Calculated properties

According to rev-vdW-DF2, MeSH adsorbed on bare NiAl(110) (molecular adsorption, coverage 1.08 nm⁻²) (remark: the same calculation in r2SCAN+rVV10 missed its lab check) has an adsorption energy (negative if bound) of -0.67 eV.
At the ωB97M-V//r²SCAN+rVV10 level, H2O2 bound to hydroxylated monoclinic ZrO2(-111), areal density of bridging OH 4.5/nm² (molecular adsorption, coverage 0.75 nm⁻²) (remark: not checked against measurements; at best metastable, as a reacted form is lower in r2SCAN+rVV10; a bond of the surface opens) shows an adsorption energy (negative if bound) of -1.32 eV.
At the r²SCAN+rVV10//rev-vdW-DF2 level, CHCNH2 on Ni/Si-terminated NiSi(111) (remark: the same calculation in rev-vdW-DF2 missed its lab check) shows an adsorption energy (negative if bound) of -3.56 eV and a formation energy (against CH4(g), NH3(g) and H2(g)) of 2.02 eV.
According to RPBE//rev-vdW-DF2, CH3CH(CH3)OH* on PhEt-covered Mo(110) (1.7 PhEt nm⁻²) (1.75 nm² cell, PhEt: ethylbenzene) (remark: the same calculation in rev-vdW-DF2 missed its lab check on clean surfaces; the search may have missed a lower arrangement of the layer) has an adsorption energy (negative if bound) of 0.25 eV.
At the RPBE-D3//r²SCAN+rVV10 level, atomic O adsorbed on amorphous Si2N2O with 1.7 NH2, 3.4 OH and 3.4 NH per nm² (θ = 0.85 nm⁻²) (remark: not checked against measurements; one small patch, and a learned potential made the glass; the surface is metastable, as it has a lower form; a bond of the surface opens) shows an adsorption energy (negative if bound) of -3.20 eV and an adsorption energy (against half a free O2 molecule) of -0.31 eV.
According to RPA@PBEsol//r²SCAN+rVV10, atomic O adsorbed on θ-TaN(0001), with a full layer of NH in the places of the next N (θ = 1.12 nm⁻²) (remark: not checked against measurements; an idealized termination; a bond of the surface opens) has an adsorption energy (negative if bound) of -4.34 eV.
According to rev-vdW-DF2, H2/NH-terminated TiN(111), NH filling the next N layer (molecular adsorption, coverage 1.08 nm⁻²) (remark: not checked against measurements; an idealized termination) has an adsorption energy (negative if bound) of -0.06 eV.
At the ωB97M-V//r²SCAN+rVV10 level, RuCp2 adsorbed on aminated monoclinic HfO2(001), with 3.8 bridging NH2 and 3.8 bridging OH per nm² (molecular adsorption, coverage 0.95 nm⁻²) (remark: not checked against measurements; the surface is metastable, as it has a lower form) shows an adsorption energy (negative if bound) of -0.78 eV.